Computed values

Q: What does r2SCAN give for hexagonal SnPd<sub>2</sub>La (No. 194)?
A: The states at the Fermi level is 0.60 per eV per atom.

Task: estimate the r2SCAN result for orthorhombic Au<sub>5</sub>Ca<sub>6</sub> (No. 71).
Answer: states at the Fermi level 0.73 per eV per atom

Task: estimate the r2SCAN result for tetragonal RhNi<sub>4</sub>La<sub>2</sub>Si<sub>3</sub> (No. 115).
Answer: states at the Fermi level 0.81 per eV per atom

Task: estimate the r2SCAN result for monoclinic Zn<sub>11</sub>IrMg<sub>17</sub> (No. 8).
Answer: states at the Fermi level 0.28 per eV per atom

Task: estimate the r2SCAN result for hexagonal Al<sub>2</sub>CoTa<sub>6</sub> (No. 189).
Answer: states at the Fermi level 0.48 per eV per atom

Q: What does r2SCAN give for tetragonal Ga<sub>2</sub>CuRuLa (No. 129)?
A: The states at the Fermi level is 0.57 per eV per atom.

Q: What does r2SCAN give for orthorhombic Ga<sub>4</sub>PtSc (No. 63)?
A: The states at the Fermi level is 0.26 per eV per atom.

Q: What does r2SCAN give for DyRh2Si2 (I4/mmm)?
A: The states at the Fermi level is 0.43 per eV per atom.

Task: estimate the r2SCAN result for CeRhSi3 (I4mm).
Answer: states at the Fermi level 0.41 per eV per atom

Task: estimate the r2SCAN result for rhombohedral Al<sub>8</sub>Fe<sub>9</sub>Hf<sub>2</sub> (No. 166).
Answer: states at the Fermi level 0.36 per eV per atom

Task: estimate the r2SCAN result for Ca2Pt3AuGe4 (P-4m2).
Answer: states at the Fermi level 0.37 per eV per atom

Task: estimate the r2SCAN result for tetragonal GaIrMg<sub>4</sub> (No. 140).
Answer: states at the Fermi level 0.38 per eV per atom

Q: What does r2SCAN give for Sc2AsO2 (I4/mmm)?
A: The states at the Fermi level is 0.13 per eV per atom.

Q: What does r2SCAN give for Ag3AuZn4 (I4/mmm)?
A: The states at the Fermi level is 0.22 per eV per atom.

Task: estimate the r2SCAN result for monoclinic Pt<sub>5</sub>Pd<sub>2</sub>Sc<sub>5</sub> (No. 12).
Answer: states at the Fermi level 0.48 per eV per atom

Q: What does r2SCAN give for hexagonal ZnSc<sub>3</sub> (No. 194)?
A: The states at the Fermi level is 0.78 per eV per atom.

Q: What does r2SCAN give for tetragonal AuRuZr<sub>2</sub> (No. 123)?
A: The states at the Fermi level is 0.77 per eV per atom.

Q: What does r2SCAN give for tetragonal Zn<sub>4</sub>ZrSc<sub>3</sub> (No. 123)?
A: The states at the Fermi level is 0.71 per eV per atom.

Task: estimate the r2SCAN result for monoclinic AlNi<sub>4</sub>Mn (No. 12).
Answer: states at the Fermi level 0.58 per eV per atom

Q: What does r2SCAN give for tetragonal Cu<sub>2</sub>U<sub>2</sub>As<sub>3</sub>O (No. 129)?
A: The states at the Fermi level is 0.48 per eV per atom.

Task: estimate the r2SCAN result for hexagonal Pt<sub>3</sub>Tm<sub>5</sub> (No. 193).
Answer: states at the Fermi level 0.80 per eV per atom

Q: What does r2SCAN+rVV10 give for tetragonal Bi<sub>5</sub>Sr<sub>8</sub>Te (No. 82)?
A: The states at the Fermi level is 0.51 per eV per atom.

Task: estimate the r2SCAN result for cubic GaIrFe<sub>2</sub> (No. 216).
Answer: states at the Fermi level 0.63 per eV per atom

Task: estimate the r2SCAN result for orthorhombic GaPt<sub>4</sub>Fe<sub>3</sub> (No. 47).
Answer: states at the Fermi level 0.46 per eV per atom